First-principles data

Crystal, System, Functional, Remark, Result
clean Ru(0001), "C atom (in CH3; bonded to 3 H, and to 2 Ru of the surface) of the adsorbed product of the step AlMe3 → AlMe2* + Me*, adsorbate coverage of 0.99 per nm²", PBEsol ΔSCF on r2SCAN+rVV10 geometries, not checked against measurements; the product may have lower forms, "C 1s core-level shift (CLS) referenced to C coordinated by 3 H and Al in the free AlMe3 molecule, aligned to the vacuum level by adding the adsorbate-free surface's work function -0.36 eV"
a-Al2O3 functionalized with OH at 7.2 groups/nm², "C atom (bonded to 2 O and C) of intact adsorbed acetic acid, adsorbate coverage of 0.90 per nm²", r2SCAN ΔSCF on r2SCAN+rVV10 geometries, "not checked against measurements; one small patch, and a learned potential made the glass; the surface is metastable, as it has a lower form; less sure, as electrons probably drifted into a level that the hole pulls down", C 1s core-electron binding energy shift (ΔCEBE) relative to C bound to 2 O and C in an isolated AcOH molecule -0.09 eV; C 1s final-state shift vs. C with 2 O and one C as nearest neighbors in AcOH vapor -1.31 eV
a-SiO2 functionalized with OH at 4.1 groups/nm², "C atom (in C3H8ClOSi; bonded to 2 H and 2 C) of the adsorbed product of the step O-Si(nPr)Cl2* + H2O → O-Si(nPr)Cl(OH)* + HCl (earlier: Si(nPr)Cl3 binds at O-H and loses Cl as HCl), adsorbate coverage of 0.69 per nm²", HSE06 ΔSCF on r2SCAN+rVV10 geometries, "not checked against measurements; one small patch, and a learned potential made the glass; the surface is metastable, as it has a lower form; the product may have lower forms", core-level C 1s binding-energy shift (relative to C bonded to 2 H and 2 C in gaseous Si(nPr)Cl3) -0.67 eV